* Sc<sub>4</sub>SeTe<sub>4</sub> (C2/m), (110) face, d<sub>slab</sub> = 15.1 Å: HISS density of states within about 0.2 eV of the Fermi energy 0.336 states/eV per atom
* Fe<sub>2</sub>NiPd (I4/mmm), (100) face, d<sub>slab</sub> = 5.4 Å: HSE (remark: doubtful: the cells may be in different spin or electronic states, so their differences needn't come from the stated change) density of states within about 0.2 eV of the Fermi energy 0.287 states/eV per atom, spin polarization P close to the Fermi level -18.81 %
* Ca3Ni2Ga3 (C2/m), (010) surface, 8.2 Å film: GGA-PBEsol density of states within about 0.2 eV of the Fermi energy 0.520 states/eV per atom
* U<sub>2</sub>W (I4/mmm): HSE12s density of states within about 0.2 eV of the Fermi energy 1.538 states/eV per atom, average electron speed at the Fermi level 2.995 10⁵ m/s
* Mg4Pt2Ga3 (C2/m), (110) surface, 8.1 Å film: LDA density of states within about 0.2 eV of the Fermi energy 0.468 states/eV per atom
* MgZr2Au3, (101) film, about 12 Å thick ({301} on the underlying tetragonal axes), with Ag for the outermost Au: optPBE-vdW density of states within about 0.2 eV of the Fermi energy 0.773 states/eV per atom
* Co<sub>2</sub>La<sub>4</sub>Mg<sub>3</sub> (P2/m): r²SCAN density of states within about 0.2 eV of the Fermi energy 0.957 states/eV per atom
* InLa<sub>2</sub>Rh<sub>2</sub> (P4/mbm), (100) face, d<sub>slab</sub> = 3.8 Å: r2SCAN+SOC density of states within about 0.2 eV of the Fermi energy 0.683 states/eV per atom